Computed values

PBEsol on rescaled r2SCAN geometries gives a freestanding (112̄0) thin film (t = 0.21 nm) of Al-Ir compound Al₃Ir (P6₃/mmc) (1 monolayer, 300 K, transport along [0001]) (remark: not checked against measurements; partly reconstructed from the ideal cut) a width-normalized ballistic conductance of 2.44 G₀/nm, a ballistic Landauer conductance per cross-sectional area G/A of 0.886 ×10¹⁵ S/m², a specific ballistic conductance (G/A) divided by its bulk value of 2.26 and a conductivity normalised by its bulk value at the same constant τ of 1.94.
r2SCAN with a full core hole gives the O atom (of those within 4 Å) whose 1s level changes most at an O vacancy (charge +2) in amorphous InGaZnO₄ quenched at 3 K/ps (remark: such values missed their lab check; a learned potential made the glass; some sites aren't minima in HSE06; some sites include a lasting rearrangement of the glass) a chemical shift of the O K-edge NEXAFS onset from the same atom's defect-free value, mean across the 4 sites with 2 In and 2 Ga in the first coordination shell of 0.26 eV, a per-atom defect-induced shift of the O K-edge onset, averaged over the 5 O sites coordinated by 2 In, 1 Ga and 1 Zn of 0.29 eV, an edge-onset shift of the O K-edge X-ray absorption, same atom with versus without the defect, mean over 3 sites bonded to 3 In of -0.70 eV, a per-atom defect-induced shift of the O K-edge onset, averaged over the 3 O sites coordinated by 1 In, 2 Ga and 1 Zn of 0.40 eV, a per-atom defect-induced shift of the O K-edge onset, averaged over the 4 O sites coordinated by 1 In, 1 Ga and 1 Zn of -0.44 eV and a per-atom defect-induced shift of the O K-edge onset, averaged over the 4 O sites coordinated by 1 In, 1 Ga and 2 Zn of -0.05 eV.
rev-vdW-DF2 predicts that CH3 adsorbed on Al-terminated γ-TiAl(110) precovered with 4.4 Al(CH3) per nm² (in-plane cell area 1.37 nm²) (remark: this method missed its lab check on clean surfaces) has a chemisorption or physisorption energy (negative if bound) of -2.02 eV and an E_ads − E_ads(clean surface), positive if weaker of -0.15 eV.
r2SCAN ΔSCF on r2SCAN+rVV10 geometries predicts that a C atom (in C5H7O2; bonded to H and 2 C, and to C of the surface) of reacted acetylacetone (enol) (split into C5H7O2 (on C) and H (on C)) on bare diamond(100), with symmetric dimers (2×1) (coverage 0.99 per nm²) (remark: not checked against measurements; other products may be lower) has a shift in carbon 1s binding energy from that of carbon bonded to hydrogen and 2 carbon atoms in acetylacetone vapour of 0.28 eV, an initial-state part of the C 1s shift (relative to C bonded to H and 2 C in gaseous Hacac) of 1.76 eV and a final-state (screening) part of the C 1s shift (relative to C bonded to H and 2 C in gaseous Hacac) of -1.48 eV.
DFT-r2SCAN gives Nb impurity at the (101̄3) symmetric tilt boundary with [12̄10] tilt axis in hexagonal close-packed Ru (Ru substitutional site, 3.6 Å off the boundary plane, 1 solute/0.67 nm²) (remark: this method missed its lab check) a segregation energy from substitutional solution in bulk ruthenium (negative when the solute is bound) of -0.04 eV.
PBEsol ΔSCF on r2SCAN+rVV10 geometries gives a surface Si atom (bonded to 4 O, and to N of the adsorbate; 1.5 Å below the adsorbate-free surface's top heavy atom) beside intact adsorbed SiH2(NEt2)2 on dried non-crystalline SiO₂ with strained, surface-exposed Si and free OH at an areal density of 1.4 nm⁻² (0.69 nm⁻² coverage) (remark: its lab check passed, but had no case like this; one small patch, and a learned potential made the glass; the surface is metastable, as it has a lower form; at best metastable, as a reacted form is lower) a BE(Si 2p3/2) relative to E_vac of the surface prior to adsorption (single-line experimental calibration) of 108.75 eV and a ΔBE(Si 2p3/2) vs. the substrate peak of 0.18 eV.
HSE06 (partly with r2SCAN force constants) + T-matrix and Boltzmann transport predicts that a Cu interstitial defect (Cuᵢ) in Si (silicon) (uncharged, spin magnetic moment 1 μB) (remark: the same calculation in r2SCAN missed its lab check; leaves out scattering by the defect's spin or reorientation) has a n_defect for a 10% reduction in κL at 300 K of 3.8e+18 per cm³ and a n_defect for a 50% reduction in κL at 300 K of 9.2e+19 per cm³.
ωB97M(2) with measured sublimation enthalpies predicts that the reaction Co(iPr-amd)2(g) → Co(s) + HiPr-amd(g) + CH3CH(CH3)NCCH2(g) + CH3CN(g) + 1/2 C2H4(g) + H2(g) (HiPr-amd: N,N'-diisopropylacetamidine, iPr-amd: N,N'-diisopropylacetamidinate) (remark: the same calculation in ωB97M-V missed its lab check) has an enthalpy change of the reaction at 298 K of 2.61 eV.